DFT results

r2SCAN meta-GGA predicts that CsNiCuP2 [P4/nmm] has a bulk elastic modulus of 43 GPa.
r2SCAN meta-GGA gives MgZn2-type DyMg2 a bulk elastic modulus of 45 GPa.
r2SCAN meta-GGA gives SrAlGeO3(BO3) [P-3] a bulk elastic modulus of 127 GPa.
Experiment gives CoSi2 (Fm-3m) a bulk modulus of 158 GPa (298 K, 660 Å film on Si(100), from fitted C11 and C12, Brillouin scattering). r2SCAN meta-GGA gives fluorite-type CoSi2 [Fm-3m] a bulk elastic modulus of 198 GPa.
r2SCAN meta-GGA predicts that K2S2O6 [P321] has a bulk elastic modulus of 15 GPa.
r2SCAN+rVV10 gives Si3As2S3 [Imm2] a bulk elastic modulus of 44 GPa.
r2SCAN meta-GGA gives WRuOs [Ama2] a bulk elastic modulus of 355 GPa.
r2SCAN meta-GGA predicts that pyrochlore Y2Hf2O7 [Fd-3m] has a bulk elastic modulus of 182 GPa.